DFT results

We ran HSE06 on a nearest-neighbor As_Si–Se_Si pair in silicon (charge 0, spin 1/2, about C3v symmetry, nucleus: Si with 3 Si at 2.33 to 2.34 Å and 1 Se at 2.41 Å, with the most spin, mean of 3 alike) (remark: probably depends on the cell's size; the isotropic part lacks core polarization) and found that its isotropic part of the ²⁹Si hyperfine tensor is -27.6 MHz and its ²⁹Si dipolar hyperfine coupling T (A∥ = a_iso + 2T) is -11.5 MHz.